First-principles data

Mg6Se5S (C2/m, monoclinic), Br(Se) | a hydrogen-like model (on r2SCAN's band mass) (remark: a hydrogen-like estimate) | donor ionisation energy E_C − E_D calculated with HSE06 0.01 eV | HSE06 depth of the defect's deepest level from the nearer band edge 0.01 eV
Ca2Au3 (Immm), (011) surface | r2SCAN | E_surf 0.8 J/m^2
Ir2LaAs2 (P4/nmm, tetragonal) | r2SCAN+rVV10 | average volume per atom 18 Å³ per atom
CaMg4Pd2 (P42/mnm) | r2SCAN | total magnetic moment per atom 0.0 μB/atom
WScSi (Pnma, orthorhombic) | r2SCAN | formation energy from the elements -0.6 eV atom⁻¹
hardystonite (ZnCa2Si2O7) | r2SCAN (remark: without LO-TO splitting) | top zone-centre optical mode 1026 cm-1
Sr2SiS4 (P2_1/m, monoclinic) | the study of doping limits (r2SCAN, against HSE06's band edges) | n-type doping limit below the conduction band minimum 1.42 eV
ZnMg2S3 (Cmc2_1, orthorhombic) | G0W0 from r2SCAN (with r2SCAN's spin-orbit coupling added) | calculated min. direct gap (G0W0, incl. SOC) 4.91 eV | calculated ΔE_g (direct minus fundamental, SOC-corrected G0W0) 0.00 eV